With ωB97M-V//ωB97X-D3(BJ), we obtain for the gas-phase dissociation Si(OMe)3(O2CH) → Si(OMe)2(O2CH) + OCH3 (remark: not checked against measurements) a bond strength (BDE, 0 K) of 4.98 eV.